DFT results

AlN, iron at an interstitial site, uncharged, 2 unpaired e⁻ by r²SCAN -> interatomic separation r(Fe-N) for the 3 N atoms closest to Fe 2.03 Å, force constant k of the Fe–N stretch (3 nearest N atoms) 9.1 eV/Å², interatomic separation r(Fe-Al) for the 3 Al atoms closest to Fe 2.26 Å, force constant k of the Fe–Al stretch (3 nearest Al atoms) 7.3 eV/Å², distance from Fe to each of its 4th through 6th closest Al neighbors 2.29 Å, Fe–Al stretching force constant for the 4th to 6th nearest Al atoms 7.3 eV/Å²
cubic BN, iron replacing boron, in the q = +1 charge state by HSE (remark: from a small supercell, whose images affect the defect strongly) -> interatomic separation r(Fe-N) for the 4 N atoms closest to Fe 1.73 Å, force constant k of the Fe–N stretch (4 nearest N atoms) 25.7 eV/Å²
GaN, iron replacing gallium, q = +1, spin state 2S = 4 by r²SCAN -> interatomic separation r(Fe-N) for the 3 N atoms closest to Fe 1.93 Å, interatomic distance r(Fe–N) to the 4th closest N atom 1.94 Å